DFT results

Cd incorporated on the Mg sublattice (Cd$_{\mathrm{Mg}}$) in periclase (magnesium oxide) (charge 0, atom: O with 5 Mg at 2.01 to 2.13 Å and 1 Cd at 2.23 Å, 2.2 Å from the defect) was studied in r²SCAN ΔSCF (remark: such values missed their lab check), where its O 1s binding energy shift with respect to the pristine bulk equals -0.13 eV, its initial-state O 1s binding-energy shift with respect to the pristine crystal equals 0.12 eV and its final-state contribution to the O 1s core-level shift relative to the perfect crystal equals -0.25 eV.

C on Al's site next to Ca on Al's site in α-Al2O3 (R-3c) (charge 0, atom: O with 1 C at 1.25 Å, 1 Al at 2.13 Å and 1 Ca at 2.14 Å, 1.3 Å from the defect) was studied in PBEsol ΔSCF on r²SCAN geometries (remark: such values missed their lab check), where its O 1s binding energy shift with respect to the pristine bulk equals 1.90 eV.

Within LAK ΔSCF on r²SCAN geometries, an O atom (neighbours Ga at 1.86 Å (which has 4 O), Ga at 1.91 Å (4 O), Ga at 1.94 Å (4 O); 2.72 Å from the defect) at an O vacancy with one H 3.0 Å away (charge -1; as H on metal; the missing O was bonded to 3 Ga; the metals nearest to the vacant site are Ga at 1.4 Å, Ga at 1.7 Å, Ga at 2.2 Å, Ga at 3.5 Å and Ga at 3.5 Å) in amorphous InGaO_x (In/Ga = 1/5) (remark: not checked against measurements; a learned potential made the glass; metals trap two of the electrons, and in HSE06 such forms are almost never as stable as charge +1; includes a lasting rearrangement of the glass; without the cell's charged background, about 0.2 eV higher per unit of positive charge) is found to have a XPS chemical shift ΔE$_{b}$ of the O 1s level relative to its mean in the defect-free film of 0.98 eV.

An O atom (bonded to 1 W at 1.78 Å and 1 Ga at 1.90 Å with an angle of 133°; bonded to the added W; 2.4 Å into the amorphous In3GaZn2O8 from the interface) at W on In's site with added H (charge +4; 4.5 Å into the amorphous In3GaZn2O8 from the interface) in a stack of amorphous HfO$_{2}$ on an amorphous In$_{3}$GaZn$_{2}$O$_{8}$ substrate was studied in PBEsol ΔSCF on HSE06 geometries (remark: atoms' shifts narrowly missed their lab check; one small model of the interface; includes a wider rearrangement of the stack), where its ΔE$_{B}$(O 1s) referenced to the average line position inside the a-In$_{3}$GaZn$_{2}$O$_{8}$ layer without the defect equals 1.44 eV, its initial-state term of the O 1s XPS chemical shift, measured from the mean peak position within the amorphous In$_{3}$GaZn$_{2}$O$_{8}$ layer of the model without the defect equals 1.54 eV and its final-state contribution to the O 1s core-level shift relative to the mean line inside defect-free amorphous In$_{3}$GaZn$_{2}$O$_{8}$ equals -0.10 eV.

Within RPBE ΔSCF on r²SCAN+rVV10 geometries, an O atom (in CO; bonded to C; one of 2 alike) of the adsorbed product of the step Co(C5H5)(CO)* → Co(C5H5)* + CO* (earlier: CoCp(CO)2 dissociates at its bond to CO) on clean Cu(111) (surface coverage 1.14 nm⁻²) (remark: not checked against measurements; may be in another magnetic state; the product may have lower forms) is found to have a ΔE$_{B}$(O 1s) + Φ(adsorbate-free surface), relative to gaseous (C5H5)Co(CO)2, O bonded to C of -2.91 eV.

An O atom (bonded to 2 Si at 1.62 Å with an angle of 128°; 2.2 Å from the defect's centre; 5.3 Å into the amorphous SiO2 from the interface) at a Si dangling bond (backed by three O) with added Cl (charge 0; 4.6 Å into the amorphous SiO2 from the interface) in a stack of SiO2 on Si0.75Ge0.25(110) strained to Si was studied in PBEsol ΔSCF on HSE06 geometries (remark: atoms' shifts narrowly missed their lab check; one small model of the interface), where its ΔE$_{B}$(O 1s) referenced to the average line position inside the a-SiO$_{2}$ layer without the defect equals 0.00 eV, its initial-state term of the O 1s XPS chemical shift, measured from the mean peak position within the amorphous SiO$_{2}$ layer of the model without the defect equals 0.09 eV and its final-state contribution to the O 1s core-level shift relative to the mean line inside defect-free amorphous SiO$_{2}$ equals -0.09 eV.

F on O's site next to Zr on Y's site in cubic Y2O3 (Ia-3) (charge -2, on the Y site with 6 O at 2.25 to 2.33 Å, atom: O with 1 Zr at 2.11 Å and 3 Y at 2.22 to 2.33 Å, 2.1 Å from the defect) was studied in PBEsol ΔSCF on r²SCAN geometries (remark: such values missed their lab check; the ground state's spin is unsure), where its O 1s binding energy shift with respect to the pristine bulk equals -0.31 eV.

Within r²SCAN ΔSCF, an O atom (neighbours Zn at 1.87 Å (which has 3 O), Zn at 2.01 Å (4 O), Zn at 2.03 Å (3 O), Zn at 2.03 Å (5 O); 2.61 Å from the defect) at an O vacancy holding one H (charge +1; as H on metal; the missing O was bonded to 4 Zn; nearest metals Zn at 1.7 Å, Zn at 1.9 Å, Zn at 2.1 Å, Zn at 2.4 Å and Zn at 3.4 Å) in amorphous GaZnO_x (Ga/Zn = 1/2) (remark: not checked against measurements; a learned potential made the glass; without the cell's charged background, about 0.2 eV higher per unit of positive charge) is found to have a XPS chemical shift ΔE$_{b}$ of the O 1s level relative to its mean in the defect-free film of 0.40 eV.

Within r²SCAN ΔSCF on r²SCAN+rVV10 geometries, an O atom (bonded to C, and to Ga of the surface) of intact adsorbed Mo(CO)6 on bare GaN(10-10) (coverage 1.01 per nm²) (remark: not checked against measurements) is found to have a core-level O 1s binding-energy shift relative to O bonded to C in gaseous hexacarbonylmolybdenum of -2.90 eV, an initial-state part of the O 1s shift (relative to O bonded to C in gaseous hexacarbonylmolybdenum) of -1.32 eV and a final-state (screening) part of the O 1s shift (relative to O bonded to C in gaseous hexacarbonylmolybdenum) of -1.58 eV.

Within PBEsol ΔSCF on HSE06 geometries, an O atom (bonded to 2 Si at 1.62 to 1.67 Å with an angle of 119°; 3.1 Å from the defect's centre; 0.4 Å into the amorphous SiO2 from the interface) at a Ge dangling bond (backed by two Si and one Ge) (charge 0; spin moment 1 μB; 1.4 Å into the Si0.25Ge0.75 from the interface) in a stack of SiO2 on relaxed Si0.25Ge0.75(001) (remark: atoms' shifts narrowly missed their lab check; one small model of the interface; the alloy is an ordered stand-in; the mean of any spin-split line) is found to have a ΔE$_{B}$(O 1s) referenced to the average line position inside the a-SiO$_{2}$ layer without the defect of -1.37 eV.

Within r²SCAN ΔSCF on HSE06 geometries, an O atom (bonded to 2 Si at 1.62 to 1.63 Å with an angle of 143°; 5.2 Å from the defect's centre; 4.5 Å into the amorphous SiO2 from the other interface) at an O vacancy (charge 0; 4.6 Å into the amorphous SiO2 from the interface) in a stack of amorphous SiO$_{2}$ with an orthorhombic Hf$_{0.5}$Zr$_{0.5}$O$_{2}$(100) overlayer (remark: atoms' shifts narrowly missed their lab check; one small model of the interface; the alloy is an ordered stand-in) is found to have a defect-induced shift in the O 1s binding energy of the same atom of -0.03 eV.

An O atom (of a hydroxyl; neighbours Ga at 1.90 Å (which has 4 O), Zn at 1.97 Å (4 O); H at 1.032 Å; 1.03 Å from the defect) at interstitial H (charge +1; as a hydroxyl; nearest metals Ga at 2.3 Å, Zn at 2.3 Å, Ga at 2.7 Å, Ga at 3.0 Å and Ga at 3.6 Å) in amorphous GaZnO_x (Ga/Zn = 5/1) was studied in r²SCAN ΔSCF (remark: a learned potential made the glass; without the cell's charged background, about 0.2 eV higher per unit of positive charge), where its XPS chemical shift ΔE$_{b}$ of the O 1s level relative to its mean in the defect-free film equals 0.62 eV.

An O atom (bonded to 2 Hf at 2.09 to 2.10 Å and 2 Zr at 2.16 to 2.49 Å; 2.4 Å from the defect's centre; 3.5 Å into the orthorhombic Hf0.5Zr0.5O2 from the electrode's outer plane that the polarization points towards) at an O vacancy (4.1 Å into the orthorhombic Hf0.5Zr0.5O2 from the electrode's outer plane that the polarization points towards) in a stack of orthorhombic Hf0.5Zr0.5O2 between W(001) electrodes was studied in r²SCAN ΔSCF (remark: atoms' shifts narrowly missed their lab check; one small model of the interface), where its defect-induced shift in the O 1s binding energy of the same atom equals 0.06 eV.

An O atom (bonded to 1 Si at 1.61 Å and 1 Ga at 1.83 Å with an angle of 155°; 3.0 Å from the defect's centre; 1.0 Å into the amorphous SiO2 from the interface at the Ga face (0001) of GaN) at a Ga dangling bond (backed by three N) with added Cl (charge 0; 0.1 Å into the amorphous SiO2 from the interface at the Ga face (0001) of GaN) in a stack of SiO$_{2}$/GaN (polar faces) was studied in HSE06 ΔSCF (remark: atoms' shifts narrowly missed their lab check; one small model of the interface), where its ΔE$_{B}$(O 1s) referenced to the average line position inside the a-SiO$_{2}$ layer without the defect equals -1.33 eV.

Within HSE06 ΔSCF on r²SCAN geometries, an O atom (neighbours Ga at 2.00 Å (which has 5 O), In at 2.09 Å (5 O), In at 2.13 Å (6 O)) in amorphous InGaO_x (In/Ga = 1/1) (quenched structure 7, no defects) (remark: not checked against measurements; a learned potential made the glass) is found to have a XPS chemical shift ΔE$_{b}$ of the O 1s level relative to its mean in the defect-free film of -0.46 eV.

Within PBEsol ΔSCF on r²SCAN geometries, the Ti–O complex (Ti$_{\mathrm{Si}}$–O$_{\mathrm{i}}$) in 4H-silicon carbide (4H polytype, charge -2, on the Si site with 4 C at 1.88 to 1.89 Å, atom: O with 3 Si at 1.77 to 1.80 Å, 1 Ti at 1.90 Å and 3 C at 2.29 to 2.31 Å, part of the defect) (remark: such values missed their lab check) is found to have an O 1s BE shift referenced to the oxygen-on-carbon defect with charge +2 of -4.34 eV.

An O atom (bonded to 3 Si at 1.73 to 1.96 Å; 0.4 Å from the defect's centre; 1.1 Å into the 4H-SiC from the interface) at a C vacancy (charge 0; 0.8 Å into the 4H-SiC from the interface) in a stack of SiO$_{2}$/4H-SiC(11$\bar{2}$0) interface was studied in r²SCAN ΔSCF on HSE06 geometries (remark: atoms' shifts narrowly missed their lab check; one small model of the interface; atoms move off their sites; includes this model's interface dipole), where its ΔE$_{B}$(O 1s) referenced to the average line position inside the a-SiO$_{2}$ layer without the defect equals 0.22 eV.

An O atom (bonded to C; accepting an H bond from O) of intact adsorbed RuCpEt(CO)2 on hydroxylated monoclinic ZrO2(-111), with 4.5 bridging OH per nm² (coverage 0.75 per nm²) was studied in HSE06 ΔSCF on r²SCAN+rVV10 geometries (remark: not checked against measurements), where its core-level O 1s binding-energy shift (relative to O bonded to C in gaseous RuCpEt(CO)2) equals -0.30 eV.

Within r²SCAN ΔSCF on HSE06 geometries, an added O atom (bonded to 1 Si at 1.60 Å and 1 Hf at 1.96 Å with an angle of 128°; 1.4 Å into the amorphous SiO2 from the interface) at interstitial O (charge -2; 1.4 Å into the amorphous SiO2 from the interface) in a stack of amorphous HfO$_{2}$ on an amorphous SiO$_{2}$ substrate (remark: atoms' shifts narrowly missed their lab check; one small model of the interface; includes a wider rearrangement of the stack; includes this model's interface dipole) is found to have a ΔE$_{B}$(O 1s) referenced to the average line position inside the a-HfO$_{2}$ layer without the defect of 0.37 eV.

Within r²SCAN ΔSCF on HSE06 geometries, an O atom (bonded to 1 Zn at 2.06 Å and 3 Hf at 2.15 to 2.20 Å; 4.7 Å from the defect's centre; 2.6 Å into the amorphous HfO2 from the interface) at an O vacancy (charge +2; 5.8 Å into the amorphous HfO2 from the interface) in a stack of amorphous HfO$_{2}$ on an amorphous InGa$_{3}$Zn$_{2}$O$_{8}$ substrate (remark: atoms' shifts narrowly missed their lab check; one small model of the interface) is found to have a ΔE$_{B}$(O 1s) referenced to the average line position inside the a-HfO$_{2}$ layer without the defect of 0.98 eV.

Within r²SCAN ΔSCF on HSE06 geometries, an O atom (bonded to 2 Si at 1.63 to 1.66 Å with an angle of 137°; 3.3 Å from the defect's centre; 0.8 Å into the amorphous SiO2 from the interface) at interstitial H (charge 0; spin moment 1 μB; 2.0 Å into the amorphous SiO2 from the interface) in a stack of SiO$_{2}$/Si(111) interface (remark: atoms' shifts narrowly missed their lab check; one small model of the interface; the mean of any spin-split line; a bond of the stack has broken) is found to have a defect-induced shift in the O 1s binding energy of the same atom of 0.01 eV.

Within r²SCAN ΔSCF, an O atom (of a hydroxyl; neighbours Zn at 2.01 Å (which has 5 O), Zn at 2.09 Å (6 O), Zn at 2.40 Å (6 O); H at 0.965 Å; 0.97 Å from the defect) at interstitial H (charge -1; as a hydroxyl; nearest metals Zn at 2.4 Å, Zn at 2.6 Å, Ga at 2.7 Å, In at 2.7 Å and In at 3.0 Å) in amorphous In-Ga-Zn-O (In:Ga:Zn = 3:2:1) (remark: a learned potential made the glass; metals trap two of the electrons, and in HSE06 such forms are almost never as stable as charge +1; includes a lasting rearrangement of the glass; without the cell's charged background, about 0.2 eV higher per unit of positive charge) is found to have a XPS chemical shift ΔE$_{b}$ of the O 1s level relative to its mean in the defect-free film of 0.64 eV.

Within PBEsol ΔSCF on r²SCAN+rVV10 geometries, an O atom (bonded to C) of intact adsorbed CO on aminated m-HfO$_{2}$(001) with 3.8 bridging NH$_{2}$/nm² and 3.8 bridging OH/nm² (surface coverage 0.95 nm⁻²) (remark: not checked against measurements; the surface is metastable, as it has a lower form; less sure, as electrons probably drifted into a level that the hole pulls down) is found to have an O 1s binding energy shift relative to O bonded to C in gas-phase CO of -3.19 eV.

Within HSE06 ΔSCF, an O atom (bonded to 2 Zn at 1.93 to 2.03 Å, 1 Ga at 1.95 Å and 1 In at 2.04 Å; 2.6 Å from the defect's centre; 3.4 Å into the amorphous InGaZnO4 from the interface) at an O vacancy with added Cl (charge +1; 3.3 Å into the amorphous InGaZnO4 from the interface) in a stack of amorphous SiO$_{2}$ on an amorphous InGaZnO$_{4}$ substrate (remark: atoms' shifts narrowly missed their lab check; one small model of the interface; includes a wider rearrangement of the stack) is found to have a defect-induced shift in the O 1s binding energy of the same atom of 0.62 eV.